DFT results

Calculations on the reaction HfCp(NMe2)3 → Hf(C5H5)(NMe2)2* + NMe2* (HfCp(NMe2)3 = (cyclopentadienyl)tris(dimethylamido)hafnium) on Ru(0001) with O adatoms occupying 25% of the hcp hollow sites in a (2×2) array (slab cell with a surface area of 1.01 nm²) with optB88-vdW//r²SCAN+rVV10 (remark: r2SCAN+rVV10 missed its lab check on barriers; crowded by its periodic images) yield a TS energy relative to separated reactants of -1.74 eV.

With r²SCAN+rVV10, we obtain for the reaction Hf(NMe2)4 → Hf(NMe2)3* + NMe2* (Hf(NMe2)4 = tetrakis(dimethylamido)hafnium) at a full inhibitor layer of aniline (bound by aniline → C6H6N* + ½ H2; 3.7 per nm²) on bare Cu(110) (1.08 nm² cell) (remark: an unconfirmed saddle) a Bader charge of the reacting Cu atom at the transition state of 0.24 e, a Bader charge of the reacting Hf atom at the transition state of 2.37 e and a Bader charge of the reacting N atom at the transition state of -1.13 e.

With r²SCAN+rVV10, we obtain for the reaction HfCp(NMe2)3 → Hf(C5H5)(NMe2)2* + NMe2* (HfCp(NMe2)3 = (cyclopentadienyl)tris(dimethylamido)hafnium) on adsorbate-free amorphous HfO2 (slab cell with a surface area of 1.19 nm²) (remark: one patch of a glass that a learned potential made) a Hf–O separation at the saddle point for the bond that forms of 2.01 Å, a N–Hf separation at the saddle point for the bond that forms of 2.13 Å, a dTS(Hf–N) of the bond cleaved in the reaction of 3.22 Å, a lower bound on the magnitude of the imaginary vibrational frequency at the transition state of 63 cm⁻¹ and a zero-point energy difference between the transition state and the separated reactants of 0.16 eV.

With optB88-vdW//r²SCAN+rVV10, we obtain for the reaction C5H7N2* + H2O → IMe + OH* at a full inhibitor layer of 1,3-dimethylimidazol-2-ylidene (bound by IMe → C5H7N2* + ½ H2; 3.4 per nm²) on clean W(110) surface (slab cell with a surface area of 1.48 nm²) (remark: r2SCAN+rVV10 missed its lab check on layers' densities and losses; other bonds change too) a barrier height measured from the adsorbed state of 0.55 eV, a TS energy relative to separated reactants of 0.17 eV, a final-state energy with products adsorbed, relative to reactants at infinite separation of -0.69 eV, a ΔEr for non-interacting reactants going to non-interacting products of 0.95 eV and a byproduct desorption energy, E_des of 1.64 eV.

Calculations on bis(1-dimethylamino-2-propoxo)nickel adsorbed on a full inhibitor layer of (dimethylamino)trimethylsilane (bound by SiMe3(NMe2) + H* → SiC3H9* + C2H7N; 0.7 per nm²) on SiOCH model surface of methylated a-SiO2 (2.8 Si-CH3/nm², 1.4 OH/nm²) (in-plane cell area 1.45 nm², pressure of the gas 10 Pa) with transition-state theory on rev-vdW-DF2//r²SCAN+rVV10 (remark: not checked against measurements; one patch of a glass that a learned potential made; the slab may have a lower form; with estimated vibrations) yield a log10 of the equilibrium site occupancy (fraction of sites) by the intact molecule at 250 °C, neglecting reactions of -8.3.

With transition-state theory on optB88-vdW//r²SCAN+rVV10, we obtain for H2 adsorbed on amorphous MoO3 with 4.1 OH per nm² (a model of molybdenum's native oxide), carrying the product of O-H* + Ru(dmpd)2 → O-Ru(dmpd)* + Hdmpd (in-plane cell area 1.46 nm², pressure of the gas 10 Pa) (remark: not checked against measurements; one patch of a glass that a learned potential made; the precursor's own reaction is doubtful) a log10 of the equilibrium site occupancy (fraction of sites) by the intact molecule at 250 °C, neglecting reactions of -7.7.

With optB88-vdW//r²SCAN+rVV10, we obtain for the reaction [C8H17S]* + Ru(tmm)(CO)3 → [C8H17S]Ru(tmm)(CO)2* + CO (Ru(tmm)(CO)3 = tricarbonyl(trimethylenemethane)ruthenium) at a full inhibitor layer of 1-octanethiol (bound by OctSH → C8H17S* + ½ H2; 5.6 per nm²) on clean (100) surface of TiN (slab cell with a surface area of 1.78 nm²) (remark: not checked against measurements; a structure isn't fully relaxed; from a constrained structure, not a true saddle) a TS energy relative to separated reactants of 11.53 eV and a barrier height measured from the adsorbed state of 11.95 eV.

With transition-state theory on HSE06-D3(BJ)//r²SCAN+rVV10, we obtain for bis(ethylcyclopentadienyl)ruthenium adsorbed on a full inhibitor layer of aniline (bound by aniline → C6H6N* + H*; 2.7 per nm²), less one molecule per cell, on adsorbate-free amorphous Al2O3 (slab cell with a surface area of 1.11 nm²) (remark: not checked against measurements; crowded by its periodic images; one patch of a glass that a learned potential made; with estimated vibrations) an Arrhenius activation energy for molecular desorption (250 °C) of 1.33 eV, a log10 k_des (k_des in s⁻¹) for desorption of the intact molecule at 150 °C of 2.3, a log10 k_des (k_des in s⁻¹) for desorption of the intact molecule at 250 °C of 5.4 and a log10 k_des (k_des in s⁻¹) for desorption of the intact molecule at 350 °C of 7.4.

With transition-state theory on rev-vdW-DF2//r²SCAN+rVV10, we obtain for the reaction Si-H* + MoCl5 → Si-Cl* + MoHCl4 at a full inhibitor layer of (dimethylamino)trimethylsilane (bound by SiMe3(NMe2) + H* → SiC3H9* + C2H7N; 3.4 per nm²) on Si(100)-(2×1), with one OH and one H on each dimer, and every OH on the same side of the row (1.18 nm² cell, gas at 10 Pa) (remark: not checked against measurements; from a constrained structure, not a true saddle; the final products' energy is unknown; with estimated vibrations) a log10(net TOF / s⁻¹) at 250 °C, without competing reactions of -32.3, a log10(net TOF / s⁻¹) at 400 °C, without competing reactions of -25.2 and a log10(net TOF / s⁻¹) at 550 °C, without competing reactions of -20.6.

Calculations on the reaction HfCp(NMe2)3 → Hf(C5H5)(NMe2)2* + NMe2* (HfCp(NMe2)3 = (cyclopentadienyl)tris(dimethylamido)hafnium) on wurtzite CoO(0001) with 5.7 bridging OH per nm² (a model of native cobalt oxide) (slab cell with a surface area of 1.40 nm²) with r²SCAN+rVV10 yield a bond distance of the new Hf-O bond in the final state of 2.10 Å and a bond distance of the new N-Co bond in the final state of 2.01 Å.

With transition-state theory on rev-vdW-DF2//r²SCAN+rVV10, we obtain for the reaction N-H* + NiCp2 → N-Ni(C5H5)* + CpH (NiCp2 = bis(cyclopentadienyl)nickel) on amorphous Si3N4 with 4.3 NH2 and 4.3 NH per 100 Å² of surface (in-plane cell area 1.16 nm², pressure of the gas 10 Pa) (remark: this method missed its lab check on sticking probabilities; a lower path may exist; a spin crossing wasn't calculated; its edge-sharing tetrahedra may be unusually reactive; one patch of a glass that a learned potential made; the slab has a lower form) an Arrhenius Ea of the reaction from the adsorbed state at 250 °C of 1.02 eV, a lg(k/s⁻¹) for the reaction starting from the adsorbed state, 250 °C of 0.3, a log10 of the reverse rate constant in s⁻¹ at 250 °C of 7.4 and a base-10 logarithm of the reactive sticking coefficient, 250 °C of -11.2.

With transition-state theory on rev-vdW-DF2//r²SCAN+rVV10, we obtain for MoCl5 adsorbed on a full inhibitor layer of FC6H4NH2 (bound by FC6H4NH2 → C6H5NF* + ½ H2; 2.6 per nm²), less one molecule per cell, on clean Mo(110) surface (in-plane cell area 1.54 nm², pressure of the gas 10 Pa) (remark: not checked against measurements; its electronic state is in doubt; with estimated vibrations) a log10 of the equilibrium site occupancy (fraction of sites) by the intact molecule at 400 °C, neglecting reactions of 0.0.

With transition-state theory on r²SCAN+rVV10, we obtain for the reaction C5H7O2* + H2O → Hacac + OH* at a full inhibitor layer of acetylacetone (enol) (bound by Hacac → C5H7O2* + H*; 2.6 per nm²) on bare C54-TiSi2(001) (1.57 nm² cell, gas at 10 Pa) (remark: this method missed its lab check on layers' densities and losses; a structure isn't fully relaxed; the slab has a lower form) a log10 of the reverse rate constant in s⁻¹ at 250 °C of 9.8, an Arrhenius activation energy of the gaseous product's desorption step, 250 °C of 1.52 eV, a log10 of the prefactor of desorption of the gaseous product in s⁻¹ at 250 °C of 18.1 and a decadic logarithm of the rate constant for release of the gaseous product from the surface in s⁻¹ at 250 °C of 3.4.

With transition-state theory on r²SCAN+rVV10, we obtain for the reaction RuCpEt(CO)2 → C9H9O2Ru* + H* (by C-H scission, on the surface's metal atoms; RuCpEt(CO)2 = dicarbonyl(cyclopentadienyl)(ethyl)ruthenium) on bare cubic TaN(100), distorted (1.54 nm² cell, gas at 10 Pa) (remark: this method missed its lab check on sticking probabilities; a structure isn't fully relaxed; the ideal slab's distortion is peculiar to this cell; with estimated vibrations) a base-10 logarithm of the Arrhenius A factor for reaction from the adsorbed precursor state in s⁻¹ at 250 °C of 13.2 and a lg(k/s⁻¹) for the reaction starting from the adsorbed state, 250 °C of 0.2.